Task: estimate the PET-MAD-S 1.6 (machine-learned potential) result for the (001) surface of Nb$_2$W$_2$Mo$_3$ (No. 12) (21.1-Å-thick slab).
Answer: specific surface energy 3.47 J/m²

Task: estimate the DFT (LDA) result for an Al-on-Si substitution in epsilon-FeSi-type nickel monosilicide (1 in every 16 substituted) (remark: doubtful: the average over energy may be far from the value at the Fermi level itself, and can even change the other way).
Answer: DOS within ~0.4 eV of E$_F$ 0.343 states/eV per atom

Task: estimate the MS-B86bl result for a C-on-O substitution in cadmium oxide (CdO) (No. 225) (1 in every 16 substituted) (remark: doubtful: the average over energy may be far from the value at the Fermi level itself, and can even change the other way).
Answer: DOS within ~0.4 eV of E$_F$ 0.253 states/eV per atom

Q: What does DFT-r2SCAN give for Zn$_3$P$_2$O$_8$ (No. 2)?
A: The lowest photon energy hν with α ≥ 10 μm⁻¹ is 6.120 eV, the power reflection coefficient at 589 nm is 7.366 %, the refractive index n (λ = 589 nm) is 1.745, the Im(ñ) at 589 nm is 0.000, the refractive index n (λ = 193 nm) is 2.068 and the Im(ñ) at 193 nm is 0.205.

Q: What does DFT-PBEsol give for a (101) film of Ti3MoCo2 (about 9 Å thick ({310} on the underlying cubic axes), with Rh for the outermost Co)?
A: The mean distance to the closest neighbouring atom is 2.513 Å, the thickness excluding van der Waals radii is 7.377 Å and the distance from a substituent to the closest unsubstituted atom of the slab is 2.458 Å.

Task: estimate the DFT-r2SCAN result for the (110) surface of RhCu4Zn5 (P4/mmm) (6.3 Å film) (remark: doubtful: the cells may differ in a second way, such as a distortion that only some of them made, so their differences needn't come from the stated change).
Answer: specific surface energy 1.40 J/m²

Task: estimate the DFT-PBEsol result for a neutral N vacancy (site 6 of 8) in In6GaAlN8 (Pm) (32-atom cell) (remark: doubtful).
Answer: net spin magnetization integrated over the cell 0.294 μ_B and largest on-site spin moment 0.012 μ_B

Q: What does MACE-MPA-0 (machine-learned potential) give for Sc$_3$SbSe$_2$ (No. 15)?
A: The V/N is 22.1 A^3/atom.

Task: estimate the DFT-HSE06 result for the neutral Cs self-interstitial in Cs$_3$Ag$_3$P$_2$ (No. 166) (32-atom simulation cell, with respect to the elemental phases) (remark: doubtful: it includes the strain energy of another functional's geometry).
Answer: formation energy 2.93 eV

Q: What does vdW-DF-C09 give for Fe (Fm-3m) (remark: doubtful)?
A: The net magnetic moment μ is 0.20 Bohr magnetons per atom.
Experiment gives Fe (bcc, Im-3m) a saturation moment per atom of 2.2 μB (0 K).

Task: estimate the MS0 result for a neutral Se-on-Te antisite (site 1 of 2) in Ge$_6$S$_3$SeTe$_2$ (No. 1) (24-atom simulation cell, with respect to the elemental phases) (remark: doubtful: it includes the strain energy of another functional's geometry).
Answer: formation energy -0.30 eV

Task: estimate the DFT-r2SCAN result for the (10$\bar{1}$0) surface of Zr$_6$GaBi$_2$ (No. 189) (6.6-Å-thick slab).
Answer: DOS within ~0.2 eV of E$_F$ 1.113 states/eV per atom